DFT results

P63mc AlN(10-10) on P63mc GaN(10-10) was studied in r²SCAN+rVV10, where its work of separation equals 4.43 J m-2, its shortest distance across the interface equals 1.88 Å and its interfacial dipole shift equals -0.44 eV.
TiAlN2(001) [rock salt (100)]/Ca2GeO4(101) was studied in r²SCAN+rVV10 (remark: this method failed a lab check: work of separation), where its work of separation equals 1.30 J m-2.
Within r²SCAN+rVV10, the interface between Y(0001) and anti-rutile-structured Ti2N(110) is found to have a work of separation of 2.64 J m-2, a min(W_sep, 2γ_metal) of 2.42 J m-2, a Young–Dupré contact angle of 0 degrees and an interlayer distance at the interface of 1.99 Å.
Within r²SCAN+rVV10, the interface between Pt(111) and N-ended ε-Fe2N-structured Ta2N(−12−11) (remark: this method failed its lab check) is found to have a work of separation of 4.12 J m-2, a min(W_sep, 2γ_metal) of 4.12 J m-2 and a Young–Dupré contact angle of 16 degrees.
Within r²SCAN+rVV10, hexagonal C(0001)/CuRhO2(01-12) (remark: this method failed a lab check: work of separation) is found to have a work of separation of 0.53 J m-2.
BaZrN2(001)/rhombohedral BaTiO3(11-20) was studied in r²SCAN+rVV10, where its work of separation equals 0.56 J m-2, its shortest distance across the interface equals 2.70 Å and its interfacial dipole shift equals -1.38 eV.
W(110) on O-ended PdCoO2(0001) (delafossite structure) was studied in r²SCAN+rVV10 (remark: this method failed its lab check), where its work of separation equals 4.11 J m-2, its min(W_sep, 2γ_metal) equals 4.11 J m-2 and its Young–Dupré contact angle equals 87 degrees.
Within r²SCAN+rVV10, SrCaSi(001)/HfS2(0001) is found to have a work of separation of 0.95 J m-2, a shortest distance across the interface of 2.87 Å and an interfacial dipole shift of -2.67 eV.
CuBS2(101)/Sc2O3(100) was studied in r²SCAN+rVV10, where its work of separation equals 1.40 J m-2, its shortest distance across the interface equals 1.86 Å and its interfacial dipole shift equals 1.38 eV.
Ga2AsP(112) [zincblende (110)]/Y2O3(110) was studied in r²SCAN+rVV10, where its work of separation equals 1.43 J m-2, its shortest distance across the interface equals 1.92 Å and its interfacial dipole shift equals 2.90 eV.
ZnO(0001)A/CeO2(111) was studied in r²SCAN+rVV10, where its work of separation equals 1.34 J m-2, its shortest distance across the interface equals 1.99 Å and its interfacial dipole shift equals 0.46 eV.
Within r²SCAN+rVV10, BiCuS2(001)/hexagonal ZnS(10-10) [4H polytype] is found to have a work of separation of 0.60 J m-2, a shortest distance across the interface of 2.29 Å and an interfacial dipole shift of -0.26 eV.
Ni3C(01-12)/Cr2AlC(0001) was studied in r²SCAN+rVV10, where its work of separation equals 4.62 J m-2, its shortest distance across the interface equals 2.31 Å and its ΔΦ (Ni3C relative to Cr2AlC) equals 0.12 eV.
BaAg5(0001)/CoCr2O4(111) was studied in r²SCAN+rVV10 (remark: this method failed a lab check: work of separation), where its work of separation equals 1.65 J m-2.
Within r²SCAN+rVV10, monoclinic Ga2O3(100)/HfSiO4(110) is found to have a work of separation of 0.90 J m-2, a shortest distance across the interface of 1.95 Å and an interfacial dipole shift of -0.04 eV.
Pt2B(10-10)/NdSF(001) was studied in r²SCAN+rVV10 (remark: this method failed a lab check: work of separation), where its work of separation equals 1.09 J m-2.
Within r²SCAN+rVV10, BeSe(110)/Rb2PtC2(10-10) is found to have a work of separation of 0.22 J m-2, a shortest distance across the interface of 3.50 Å and an interfacial dipole shift of 1.15 eV.
Within r²SCAN+rVV10, Pn-3m SiC2N4(100) on Fm-3m SrPo(100) is found to have a work of separation of 0.63 J m-2, a shortest distance across the interface of 2.50 Å and an interfacial dipole shift of 2.59 eV.
Within r²SCAN+rVV10, tetragonal PbTiO3(100)/orthorhombic BaTiO3(100) is found to have a work of separation of 2.62 J m-2, a shortest distance across the interface of 1.99 Å and an interfacial dipole shift of 3.08 eV.
Within r²SCAN+rVV10, the interface between Cr(110) and ZrO2(001) (tetragonal zirconia type) (remark: this method failed a lab check: a work of adhesion's change between two substrates) is found to have a work of separation of 2.18 J m-2, a min(W_sep, 2γ_metal) of 2.18 J m-2 and a Young–Dupré contact angle of 108 degrees.
Within r²SCAN+rVV10, Pnma Nb2C(100) on Pm-3n Mo3Ge(100) is found to have a work of separation of 4.98 J m-2, a shortest distance across the interface of 2.18 Å and a ΔΦ (Nb2C relative to Mo3Ge) of -0.47 eV.
WN(0001)/BaI2(001) was studied in r²SCAN+rVV10 (remark: this method failed a lab check: work of separation), where its work of separation equals 0.89 J m-2.
Within r²SCAN+rVV10, NbSi2(0001)/Ta4N5(100) is found to have a work of separation of 2.85 J m-2, a shortest distance across the interface of 2.14 Å and a ΔΦ (NbSi2 relative to Ta4N5) of 0.58 eV.
Ba4As2O(101)/Mg4Ta2O9(0001) was studied in r²SCAN+rVV10, where its work of separation equals 1.45 J m-2, its shortest distance across the interface equals 1.91 Å and its interfacial dipole shift equals -0.64 eV.